Within DFT (PBEsol), the (110) surface of SrCa5Zn4 (P4/mmm) (10.4 Å film) is found to have a work function of 3.0 eV.

Within HSE06 hybrid DFT, a (10-10) film of GaIrV (about 12 Å thick (on the ordered crystal's own axes), with Si for the outermost Ga) (remark: doubtful) is found to have a work function of 4.3 eV.

The (010) surface of La3NiSi3 (Imm2) (6.5 Å film) was studied in DFT-LDA, where its work function equals 3.7 eV.

Within DFT (PBEsol), the (10-10) face of P2YZr (R-3m) (8.8 Å film) is found to have a work function of 3.9 eV.

The (11-20) face of AlCTa2 (R3m) (4.6 Å film) was studied in r2SCAN meta-GGA, where its work function equals 3.8 eV.

Within r2SCAN meta-GGA, a (11-20) film of Co2NiSi5Ta (about 8 Å thick (on the ordered crystal's own axes), with Pt for the outermost Co) is found to have a work function of 4.7 eV.

Within DFT (PBEsol), the (110) surface of Ta4Nb2C5 (C2/m) (4.5 Å film) is found to have a work function of 3.7 eV.

The (110) face of GaRhTiV (F-43m) (4.3 Å film) was studied in DFT (PBEsol), where its work function equals 4.3 eV.

Within DFT (PBEsol), the (001) face of CoNi5Pd2 (Immm) (15.0 Å film) is found to have a work function of 4.8 eV.

Within BEEF-vdW, the (100) face of CaMn2NP (Cmcm) (7.1 Å film) (remark: doubtful) is found to have a work function of 3.9 eV.

A neutral Br vacancy in a sheet of AgBrCl (36-atom cell) was studied in MS-PBEl, where its work function equals 6.4 eV.

A (010) film of TiNiCu2 (about 8 Å thick (on the ordered crystal's own axes), with Co for the outermost Cu) was studied in DFT (PBEsol), where its work function equals 4.4 eV.